r²SCAN gives the phosphorus–oxygen complex (P_Si–O_C) in 3C-SiC (F-43m, No. 216) (lowest-energy configuration for each charge state) (remark: the pair may not be bound; not checked against measurements) a min eig(P_ij), elastic dipole tensor, q = +2, E_F − E_VBM = 0 (positive for expansion) of -7.3 eV, an elastic dipole P_mid (intermediate eigenvalue, positive for outward expansion of the crystal), charge +2, E_F = VBM of -7.3 eV and a most positive principal value of the elastic dipole tensor for charge state +2, Fermi level pinned at the VBM (positive for an expansive defect) of 13.7 eV. rev-vdW-DF2//r²SCAN+rVV10 predicts that the reaction O-H* + PH2(tBu) → O-PH2* + isobutane (PH2(tBu) = (tert-butyl)phosphine) on methylated amorphous SiO2 (a model of SiOCH), with 2.8 Si-CH3 and 1.4 OH per nm² (1.45 nm² cell) (remark: not checked against measurements; one patch of a glass that a learned potential made; the slab may have a lower form) has an energy of the separated products relative to the separated reactants of -0.30 eV. r²SCAN with semicore states gives a Ga atom (bonded to 5 O at 1.85 to 2.09 Å) in amorphous 1:2:1 indium-gallium-zinc oxide (quenched structure 3, no defects) (remark: such values missed their lab check; a learned potential made the glass) a ⁷¹Ga quadrupole coupling C_Q (eQV_zz/h) of 17.3 MHz. ωB97X-D3(BJ) gives the reactant complex of the gas-phase abstraction Ru(Me-amd)2(CO)2 + H → Ru(CH3NC(CH3)NCH2)(Me-amd)(CO)2 + H2 (doublet; Me-amd: N,N'-dimethylacetamidinate) an entropy relative to the separated reactants at 298 K and 1 bar of -63.6 J/(mol K), a sum of Hirshfeld atomic charges Σq over the fragment from reactant 1 of -0.02 e and a sum of atomic spin populations over the first reactant of 0.03.